With DFT (r2SCAN), we obtain for chlorine trapped by the aluminum vacancy in titanium aluminide in P4/mmm, no. 123 (Cl with 4 Ti and 4 Al neighbors) (remark: run without spin, though r2SCAN would give the crystal moments) a Bader charge on Cl of -1.03 e and a chlorine atomic volume V from Bader partitioning of 19.0 Å^3.
Calculations on substitutional Ga on the Co site (GaCo) in cobalt disilicide in Fm3̄m, no. 225 (chemical potentials bounded by the elemental phases or spontaneous vacancy formation, competing compounds not considered) with DFT (r2SCAN) (remark: not checked against measurements) yield a solution energy of Ga under Co-rich conditions, relative to bulk Ga of 2.09 eV and a solution energy of Ga under Si-rich conditions, relative to bulk Ga of 0.86 eV.
Calculations on a (110)-oriented SrTiO₃/SrSnO₃ perovskite superlattice (alternating layers 1 and 1 cation planes thick, mechanically free) with HSE06 on r²SCAN+rVV10 geometries (remark: not checked against measurements) yield a total energy relative to the perovskite end members (0.5 SrTiO₃ + 0.5 SrSnO₃) of 51.8 meV per formula unit.
With CCSD(T)//ωB97X-D3(BJ), we obtain for the gas-phase oxidative addition MoCl4 + Cl2 → MoCl6 (remark: the same calculation in ωB97M-V missed its lab check on transition metals' reaction enthalpies) a ΔH of reaction at 298 K of -55.4 kJ/mol.